Within r2SCAN, the neutral V<sub>Mg</sub> defect in CoMgO<sub>2</sub> in Pc (vs. pure elements, 32 atoms/cell) (remark: doubtful: it includes the strain energy of another functional's geometry) is found to have a formation enthalpy of 5.36 eV.
The neutral V<sub>Na</sub> defect in cubic Laves phase Au<sub>2</sub>Na (24-site supercell, μ_Na at the Na-rich limit) was studied in PBEsol (remark: doubtful: it includes the strain energy of another functional's geometry), where its formation enthalpy equals 1.76 eV.
Within rev-vdW-DF2, the neutral V<sub>W</sub> defect (site 1 of 3) in ordered W<sub>0.75</sub>Mo<sub>0.25</sub>Te<sub>2</sub> in Pmm2 (vs. pure elements, 24 atoms/cell) is found to have a formation enthalpy of 2.44 eV.
Within LDA, the neutral V<sub>Ti</sub> defect in TiMnSe<sub>3</sub> in P1 (vs. pure elements, 30 atoms/cell) (remark: doubtful: it includes the strain energy of another functional's geometry) is found to have a formation enthalpy of 2.84 eV.
The neutral V<sub>Br</sub> defect in rock salt AgBr in Fm-3m (32-site supercell, μ_Ag at the Ag-rich limit) was studied in LDA (remark: doubtful: it includes the strain energy of another functional's geometry), where its formation enthalpy equals 0.81 eV.
The neutral V<sub>Pt</sub> defect in fluorite-type Al<sub>2</sub>Pt (48-site supercell, μ_Pt at the Pt-rich limit) was studied in LAK (remark: doubtful: it includes the strain energy of another functional's geometry), where its formation enthalpy equals 4.14 eV.
The neutral V<sub>Ge</sub> defect (site 4 of 5) in ordered Sn<sub>0.2</sub>Si<sub>0.3</sub>Ge<sub>0.5</sub> in Cm (vs. pure elements, 30 atoms/cell) was studied in optB86b-vdW (remark: doubtful: it includes the strain energy of another functional's geometry), where its formation enthalpy equals 2.26 eV.
Within PBEsol, the neutral V<sub>O</sub> defect (site 4 of 4) in LiNaI<sub>6</sub>O<sub>16</sub> in P-4 (vs. pure elements, 24 atoms/cell) (remark: doubtful: it includes the strain energy of another functional's geometry) is found to have a formation enthalpy of 1.99 eV.
Within RPBE, the neutral V<sub>Co</sub> defect in Co in Fm-3m (vs. pure elements, 27 atoms/cell) (remark: doubtful: it includes the strain energy of another functional's geometry) is found to have a formation enthalpy of 1.43 eV. Measurements on Co (fcc, Fm-3m) find a vacancy formation energy of 1.25 eV (polycrystal, 833 to 1333 K, inferred from quenched-in internal friction, attribution to single vacancies uncertain, quenching).
A neutral O interstitial in rock-salt BaS in Fm-3m (32-atom cell, S-rich) was studied in PBEsol+D3(BJ) (remark: doubtful: it includes the strain energy of another functional's geometry), where its formation enthalpy equals -1.25 eV.
Within MACE-MPA-0+D3(BJ) (machine-learned potential), the neutral Ti<sub>Pt</sub> defect (next to 1 Ge, 3 Si and 4 Ti) in Pt<sub>2</sub>Ti<sub>2</sub>GeSi in R3m (vs. pure elements, 24 atoms/cell) is found to have a formation enthalpy of 3.56 eV.
The neutral V<sub>Ge</sub> defect (next to 2 Cr, 5 Ge and 3 Mo) in Cr<sub>2</sub>MoGe<sub>6</sub> in C222 (vs. pure elements, 36 atoms/cell) was studied in r2SCAN (remark: doubtful: it includes the strain energy of another functional's geometry), where its formation enthalpy equals -1.02 eV.
The neutral V<sub>O</sub> defect (4-fold site) in Sn<sub>2</sub>ZnCdO<sub>6</sub> in R3 (vs. pure elements, 40 atoms/cell) was studied in PBEsol, where its formation enthalpy equals 3.42 eV.
The neutral V<sub>Al</sub> defect in AlBN<sub>2</sub> in P-4m2 (in-plane strain: -1.2% biaxial, plane: (001), cell size: 64 atoms, μ<sub>i</sub> = μ<sub>i</sub>(pure element)) was studied in r2SCAN (remark: doubtful: it includes the strain energy of another functional's geometry), where its formation enthalpy equals 6.88 eV.
Within PET-OMat-S (machine-learned potential), a neutral N-on-C antisite in Hf2Ti3CN4 in R3m (40-atom cell, from the pure elements) is found to have a formation enthalpy of -1.73 eV.
Within r2SCAN, a neutral O interstitial in rock-salt MgS in Fm-3m (32-atom cell, Mg-rich) (remark: doubtful) is found to have a formation enthalpy of -0.74 eV.